Zn at the Rh Σ3 (112)[1$\bar{1}$0] symmetric tilt GB (fcc), Rh substitutional site, 1.4 Å off the boundary plane, 1 solute/0.71 nm² | r²SCAN (remark: this method missed its lab check) | segregation energy ΔE$_{seg}$ from a bulk Rh substitutional site (negative if bound): -0.11 eV